Computed values

pristine NiAl(110), Al atom (bonded to 2 C, and to 2 Ni of the surface) of intact adsorbed AlHMe2, coverage 1.08 × 10¹⁴ cm⁻²
functional: RPBE ΔSCF on r²SCAN+rVV10 geometries
remark: its lab check passed, but had no case like this; partly dissociated, with a bond stretched by over 18%
Al 2p3/2 relative binding energy (substrate line set to zero): -0.17 eV

low-cristobalite SiO<sub>2</sub> (101) facet terminated by single silanols at 4.9/nm², Al atom (bonded to 3 C, and to O of the surface) of intact adsorbed AlEt3, coverage 0.61 × 10¹⁴ cm⁻²
functional: PBEsol ΔSCF on r²SCAN+rVV10 geometries
remark: not checked against measurements
Al 2p3/2 CLS (reference: Al coordinated to 3 C in a free Et3Al molecule): -1.42 eV